Computed values

Within r²SCAN, Ca₃(BO₃)As [No. 194] is found to have an optical permittivity ε_opt of 4.75, a lattice contribution to the static dielectric constant of 8.13, a refractive index (RI) of 2.18, a birefringence of 0.125, a R (below Eg) of 0.137 and an electronic polarizability αe of 17.9 Å³ per formula unit.

CdZnSe₂ [No. 156] was studied in r²SCAN and r²SCAN+rVV10, where its optical permittivity ε_opt equals 6.40, its lattice contribution to the static dielectric constant equals 3.15, its refractive index (RI) equals 2.53, its birefringence equals 0.046, its R (below Eg) equals 0.188 and its electronic polarizability αe equals 15.5 Å³ per formula unit.

Within HSE06, InGe₂NbO₈ [No. 119] is found to have an optical permittivity ε_opt of 4.26, a refractive index (RI) of 2.06, a birefringence of 0.117, a R (below Eg) of 0.121 and an electronic polarizability αe of 17.1 Å³ per formula unit.

SrSb₂O₄ [No. 12] was studied in HSE06, where its optical permittivity ε_opt equals 3.88, its refractive index (RI) equals 1.97, its birefringence equals 0.214, its R (below Eg) equals 0.107 and its electronic polarizability αe equals 14.7 Å³ per formula unit.

Sr₂Cr₂OSe₂F₂ [No. 139] was studied in r²SCAN+U and HSE06, where its optical permittivity ε_opt equals 4.72, its lattice contribution to the static dielectric constant equals 8.76, its refractive index (RI) equals 2.17, its birefringence equals 0.224, its R (below Eg) equals 0.136 and its electronic polarizability αe equals 21.0 Å³ per formula unit.

Within r²SCAN+U and HSE06, CrTiGeO₆ [No. 102] (remark: has imaginary modes) is found to have an optical permittivity ε_opt of 6.16, a refractive index (RI) of 2.48, a birefringence of 0.057, a R (below Eg) of 0.181, an electronic polarizability αe of 13.3 Å³ per formula unit and a highest longitudinal-optic (LO) polar mode frequency of 841 cm⁻¹.

Within r²SCAN and r²SCAN+rVV10, Ba₂TmInSe₅ [No. 36] is found to have an optical permittivity ε_opt of 6.09, a lattice contribution to the static dielectric constant of 6.94, a refractive index (RI) of 2.47, a birefringence of 0.092, a R (below Eg) of 0.179 and an electronic polarizability αe of 39.7 Å³ per formula unit.

Cs2KCrF6 [Fm-3m] was studied in HSE06, where its optical permittivity ε_opt equals 2.25, its refractive index (RI) equals 1.50, its birefringence equals 0.000, its R (below Eg) equals 0.040 and its electronic polarizability αe equals 12.7 Å³ per formula unit.

ScInCrF₆ [No. 5] was studied in HSE06, where its optical permittivity ε_opt equals 2.43, its refractive index (RI) equals 1.56, its birefringence equals 0.014, its R (below Eg) equals 0.048 and its electronic polarizability αe equals 12.3 Å³ per formula unit.

scheelite-type DyNbO₄ was studied in HSE06, where its optical permittivity ε_opt equals 4.19, its refractive index (RI) equals 2.05, its birefringence equals 0.058, its R (below Eg) equals 0.118 and its electronic polarizability αe equals 9.09 Å³ per formula unit.

PtS₂ [No. 227] was studied in r²SCAN, where its optical permittivity ε_opt equals 10.5, its lattice contribution to the static dielectric constant equals 1.06, its refractive index (RI) equals 3.24, its birefringence equals 0.000, its R (below Eg) equals 0.279 and its electronic polarizability αe equals 11.3 Å³ per formula unit.

Within HSE06, B1 CsF is found to have an optical permittivity ε_opt of 2.22, a refractive index (RI) of 1.49, a birefringence of 0.000, a R (below Eg) of 0.039 and an electronic polarizability αe of 3.75 Å³ per formula unit. When it is measured, the electronic permittivity is 2.17 (low temperature) and the refractive index is 1.48 (emission peak 390 nm).